Task: estimate the HSE06+BSE result for Bi1 Li2 O6 Ta1 (R3, rhombohedral).
Answer: lowest direct exciton binding energy 0.452 eV, reflectivity at 589 nm 19.00 % and real refractive index (589 nm) 2.546

Q: What does G0W0+BSE give for Mo1 O8 W1 Zr1 (Cm, monoclinic) (at 12 gigapascals)?
A: The lowest direct exciton binding energy is 0.925 eV, the spectral position of the lowest-energy bright exciton is 3.825 eV and the refractive index at 589 nm including excitonic effects is 2.426.

Q: What does HSE06+BSE give for Mg7 Mn1 O8 (P4/mmm, tetragonal) (+1% [110] uniaxial strain)?
A: The lowest direct exciton binding energy is 0.851 eV, the reflectivity at 589 nm is 7.781 % and the real refractive index (589 nm) is 1.774.

Q: What does G0W0+BSE give for InNbO4 (P2/c)?
A: The lowest direct exciton binding energy is 0.550 eV, the spectral position of the lowest-energy bright exciton is 4.875 eV, the onset energy of strong light absorption (abs. coeff. 10/μm) is 4.802 eV, the reflectivity at 589 nm is 15.14 % and the real refractive index (589 nm) is 2.274.

Q: What does HSE06+BSE give for T-yttrium niobate?
A: The lowest direct exciton binding energy is 0.951 eV, the spectral position of the lowest-energy bright exciton is 4.891 eV, the onset energy of strong light absorption (abs. coeff. 10/μm) is 5.127 eV, the reflectivity at 589 nm is 14.11 % and the real refractive index (589 nm) is 2.203.

Q: What does HSE06+BSE give for O6 Sn1 Sr1 Zr2 (R3, rhombohedral) (at 8 gigapascals)?
A: The lowest direct exciton binding energy is 0.444 eV, the spectral position of the lowest-energy bright exciton is 3.493 eV and the refractive index at 589 nm including excitonic effects is 2.394.

Q: What does HSE06+BSE give for C2H9N4O4As (Cc)?
A: The lowest direct exciton binding energy is 2.574 eV, the spectral position of the lowest-energy bright exciton is 4.785 eV and the refractive index at 589 nm including excitonic effects is 1.760.

Task: estimate the G0W0+BSE result for TlPbGeO3F (P-6m2).
Answer: lowest direct exciton binding energy 0.720 eV, spectral position of the lowest-energy bright exciton 3.869 eV and refractive index at 589 nm including excitonic effects 2.177

Q: What does HSE06+BSE give for Mg2 S4 Sn1 (I-42m, tetragonal) (biaxial ε<sub>∥</sub> = +1.2%, (100) plane)?
A: The lowest direct exciton binding energy is 0.642 eV, the spectral position of the lowest-energy bright exciton is 3.028 eV and the refractive index at 589 nm including excitonic effects is 2.334.

Task: estimate the HSE06+BSE result for F8 In1 Na5 (C2/m, monoclinic) (at the lattice parameters of Ag<sub>5</sub>InF<sub>8</sub>).
Answer: lowest direct exciton binding energy 2.199 eV, spectral position of the lowest-energy bright exciton 4.826 eV and refractive index at 589 nm including excitonic effects 1.414

Task: estimate the HSE06+BSE result for MgHfTiO5 (Cmc21) (+2.4% biaxial strain in the (001) plane, other dimensions held).
Answer: lowest direct exciton binding energy 1.136 eV, spectral position of the lowest-energy bright exciton 3.730 eV and refractive index at 589 nm including excitonic effects 2.125

Q: What does HSE06+BSE give for As2 O7 Si1 (P6<sub>3</sub>/m, hexagonal)?
A: The lowest direct exciton binding energy is 0.889 eV, the spectral position of the lowest-energy bright exciton is 4.562 eV and the refractive index at 589 nm including excitonic effects is 1.808.

Q: What does HSE06+BSE give for zinc selenate (I4<sub>1</sub>/a, tetragonal)?
A: The lowest direct exciton binding energy is 0.547 eV, the spectral position of the lowest-energy bright exciton is 3.894 eV, the onset energy of strong light absorption (abs. coeff. 10/μm) is 3.805 eV, the reflectivity at 589 nm is 10.66 % and the real refractive index (589 nm) is 1.970.

Task: estimate the HSE06+BSE result for lithium arsenate (P-43n, cubic) (+3% (001) biaxial strain, out-of-plane dimension fixed).
Answer: lowest direct exciton binding energy 1.069 eV, reflectivity at 589 nm 7.809 % and real refractive index (589 nm) 1.776

Task: estimate the HSE06+BSE result for C<sub>2</sub>H<sub>7</sub>NS (Cc, monoclinic) (at 4.5 gigapascals).
Answer: lowest direct exciton binding energy 0.989 eV, spectral position of the lowest-energy bright exciton 4.653 eV and refractive index at 589 nm including excitonic effects 1.956

Q: What does HSE06+BSE give for Al1 B4 N5 (I-4m2, tetragonal) (biaxial ε<sub>∥</sub> = -0.5%, (100) plane)?
A: The lowest direct exciton binding energy is 0.376 eV and the refractive index at 589 nm including excitonic effects is 2.147.